{"formula": "the transition state of the gas-phase ligand exchange Cu(dmap)2 + Zn(C2H5)2 → Cu(C2H5)(dmap) + Zn(C2H5)(dmap)", "case": "doublet path; dmap: 1-dimethylamino-2-propoxide", "xc": "ωB97X-D3(BJ)", "breaking Cu–O bond length [Å]": 1.94, "order of the breaking copper-oxygen bond from Mayer analysis": 0.86, "breaking Zn–C bond length [Å]": 2.13, "order of the breaking zinc-carbon bond from Mayer analysis": 0.54, "bond-forming Cu···C distance [Å]": 2.26, "Mayer bond order of the forming Cu-C bond": 0.49}
{"formula": "V_N near the Al₀.₅Ga₀.₅N/GaN(0001) interface, with the Al₀.₅Ga₀.₅N pseudomorphic", "case": "6.1 Å deep in Al₀.₅Ga₀.₅N, from interface 1 (Ga-polar (0001) GaN against Al₀.₅Ga₀.₅N), coordinated by 2 Al and 2 Ga", "xc": "HSE06", "remark": "one site in one model; one charge is only metastable; this method missed its lab check; includes rebonding", "trap energy E_T − E_v in GaN band-edge reference, vertical transition -1 → 0 [eV]": 2.75, "reorganisation energy released in charge state 0 after vertical charge transition from -1 [eV]": 0.81, "ΔQ = (Σ m_i ΔR_i²)^½ between charge states 0 and -1 [amu^½ Å]": 4.7}
{"formula": "α-cristobalite SiO₂(101) with a single-silanol density of 4.9 nm⁻²", "case": "band of the bend of OH bonded to Ga (one mode per cell) at the reacting site after the step Ga-O-H* + HfCl4 → Ga-O-HfCl3* + HCl (earlier: GaMe3 binds at O-H and loses Me as CH4, then H2O replaces the grafted group's Me with OH, releasing CH4 (twice)), 1.6 nm² surface cell", "xc": "PBEsol", "remark": "such values missed their lab check in r2SCAN+rVV10; another conformer than in r2SCAN+rVV10; the product may have lower forms", "harm. freq. [cm-1]": 883}
{"formula": "AlN(0001) with 75% OH and 25% H₂O on the top-layer Al sites", "case": "surface O atom (bonded to 2 H and Al; donating an H bond to O; level with the adsorbate-free surface's top heavy atom) beside intact adsorbed SiH2Cl2, coverage 1.00 × 10¹⁴ cm⁻²", "xc": "r2SCAN on r2SCAN+rVV10 geometries", "remark": "the slab has an unscreened polarization field; the surface is metastable, as it has a lower form; at best metastable, as a reacted form is lower; a bond of the surface opens", "ground-state Bader charge of O [e]": -1.42, "Bader charge on O in the core-hole state, including the charge of the hole [e]": -0.89}
{"formula": "amorphous 2:1:3 indium-gallium-zinc oxide", "case": "O atom (bonded to 1 In and 2 Ga; 2.64 Å from the defect) at an O vacancy with one H 3.7 Å away (charge +1; as H on metal; the missing O was bonded to 3 In and 2 Zn; the metals nearest to the vacant site are Zn at 2.2 Å, In at 2.2 Å, In at 2.3 Å, In at 2.5 Å and Zn at 2.5 Å)", "xc": "r2SCAN", "remark": "such values missed their lab check; a learned potential made the glass", "C_Q (e²qQ/h) of ¹⁷O [MHz]": 5.01, "EFG asymmetry parameter η": 0.39}
{"formula": "bilayer of α-In2Se3-type Al2Se3 (fourfold side down) on α-In2Se3-type Al2Se3 (fourfold side up) in AcBbA BaAcB stacking", "case": "atomic planes listed from the bottom, A/B/C for anions and a/b/c for cations", "xc": "HSE06 on r2SCAN+rVV10 geometries", "remark": "not checked against measurements", "E_v relative to the top-surface vacuum level (maximum at k = 0.24 × ΓM from Γ) [eV]": -7.110, "wavefunction weight on layer 1 from the bottom at the valence band edge E_v [%]": 50, "wavefunction weight on layer 2 from the bottom at the valence band edge E_v [%]": 50, "conduction band minimum at M relative to the top vacuum level [eV]": -4.866, "contribution of layer 1 from the bottom to the conduction band minimum [%]": 50, "contribution of layer 2 from the bottom to the conduction band minimum [%]": 50}
{"formula": "bare amorphous Al2O3", "case": "one impact of a neutral 25 eV Ar atom, incident along the normal, on a line that passes 0.83 Å from O 1.5 Å below the top and 1.21 Å from Al 1.9 Å below the top, slab at 0 K", "xc": "r2SCAN molecular dynamics", "remark": "not checked against measurements; one trajectory, not a mean; a learned potential made the glass", "reflected Ar kinetic energy [eV]": 2.84, "ratio of outgoing to incoming kinetic energy for scattered argon [%]": 11.4, "polar exit angle θ_f of scattered Ar, measured from the normal [°]": 11, "θ_scat of reflected Ar (measured from the incident direction) [°]": 169}
{"formula": "reaction Ru(CH3)Cp(CO)2* → RuCp(CO)2* + CH3* on Ru(0001) precovered with 10.1 O per nm²", "case": "supercell area of 1.59 nm²", "xc": "harmonic transition-state theory on r2SCAN+rVV10//rev-vdW-DF2", "remark": "the same calculation in rev-vdW-DF2 missed its lab check on clean surfaces' barriers; any barrier to entering the layer is left out; may be too fast, as any rise to the separated fragments isn't counted", "log10 of the reactive sticking probability at 300 °C, assuming no blocking by the layer": -3.3}
{"formula": "c-indium oxide", "case": "complex formed by Mg at the In position and a vacant In site, In sites: CN = 6 to O, d_avg = 2.18 Å, and CN = 6 to O, d_avg = 2.19 Å, M = 2 μB (q = 0), 1 μB (q = -1)", "xc": "HSE06", "remark": "such energies were too low in their lab check", "optical ionization energy (vertical) for electron detrapping from charge -1 [eV]": 2.31}
{"formula": "Mg₃CdTe₄", "sg": "P4̄3m, No. 215", "case": "N at the Te position, ordered structure, atoms exchanged with the bulk elements", "xc": "rev-vdW-DF2 with HSE06 band edges", "remark": "not checked against measurements", "defect formation enthalpy with the Fermi energy at midgap [eV]": 1.49, "ground-state defect charge for E_F − E_V = E_g/2 [e]": -1}
{"formula": "hexagonal La2O3", "sg": "P-3m1", "case": "interstitial Pt", "xc": "DD-RSH-CAM", "remark": "this charge state isn't settled", "d_min(Pt–La), q = -2 [Å]": 2.67}
{"formula": "tetragonal SrTiO3", "sg": "I4/mcm", "case": "Re on Ti's site, charge +3, atom: O with 1 Re at 1.87 Å, 1 Ti at 2.13 Å and 4 Sr at 2.75 to 2.93 Å, 1.9 Å from the defect", "xc": "r2SCAN ΔSCF", "remark": "such values missed their lab check; less sure, as charge may have moved towards the hole", "oxygen 1s core-electron binding energy minus its value at the same site in the defect-free lattice [eV]": 0.98, "O 1s BE shift referenced to the mean over O sites in the pristine host [eV]": 0.98, "final-state relaxation contribution to the O 1s BE shift from the perfect-lattice value at the same site [eV]": -0.25}
{"formula": "H-Si(100) surface (2×1, 1 H on each dimer atom)", "case": "etch step (*Si)2(*SiH)Si• + SF6(g) → (*Si)2(*SiH)SiF + SF5(g) (the dangling bond taking F from SF6), cell area 1.18 nm²", "xc": "transition-state theory on r2SCAN+rVV10", "remark": "this method missed its lab check on barriers; semilocal DFT tends to lower or remove radicals' barriers", "log base 10 of the number of barrier crossings per second per open site from the gas at 25 °C and 1 Torr": 0.8, "log base 10 of the number of barrier crossings per second per open site from the gas at 250 °C and 1 Torr": 2.1, "log base 10 of the number of barrier crossings per second per open site from the gas at 600 °C and 1 Torr": 3.0, "log10 of the elementary-step rate constant in s⁻¹ from the adsorbed state at T = 25 °C": 7.6, "log10 of the elementary-step rate constant in s⁻¹ from the adsorbed state at T = 250 °C": 10.1, "log10 of the elementary-step rate constant in s⁻¹ from the adsorbed state at T = 600 °C": 11.6}
{"formula": "monoclinic ZrO2", "sg": "P21/c", "case": "Nb on Zr's site next to a vacancy of O, charge +2, spin 1/2, on the O site with 3 Zr at a mean 2.09 Å, about C1 symmetry, nucleus: Nb with 6 O at 1.93 to 2.24 Å, part of the defect and with the most spin", "xc": "PBEsol on HSE06 geometries", "remark": "transition-metal guests' couplings missed their lab check; much of the isotropic part may be the PAW potential's error; the PAW potential put a test molecule's isotropic part far off; the orbital term is left out, and may be large", "A_iso(⁹³Nb) [MHz]": 174}
{"formula": "Zn2SnO4 (P4122) with Cl on 6.25% of the O sites (3.1×10²¹ cm⁻³)", "case": "periodic array of neutral dopants, site beside 3 Zn and 1 Sn, at the undoped r2SCAN lattice, no spin-orbit coupling", "xc": "HSE06 on r2SCAN geometries", "remark": "not checked against measurements", "band velocity at E_F normalised to the undoped value after correction for band folding by the dopant array": 0.99, "spectral weight of the band crossing E_F after unfolding [%]": 89, "projection of the band onto Cl atoms at the Fermi surface [%]": 3.8, "site-projected band weight at the Fermi surface (replaced atom, before doping) [%]": 3.4}
{"formula": "non-crystalline Ga-Zn oxide of metal composition Ga:Zn = 2:1", "case": "O atom (bonded to 2 Ga at 1.79 Å), pristine structure from quench run 7", "xc": "HSE06 on r2SCAN geometries", "remark": "such values missed their lab check; a learned potential made the glass", "C_Q (e²qQ/h) of ¹⁷O [MHz]": -5.40}